First-principles data

Li3Ni3TaO7 in R3; r2SCAN+U; E_form -2.1 eV atom⁻¹
S (sulfur) in R3̄; optB86b-vdW; E_form 0.0 eV atom⁻¹; vs experiment: S (monoclinic β, P21/c): formation enthalpy 0.3 kJ/mol, or 0.0031 eV/atom (relative to rhombic sulfur)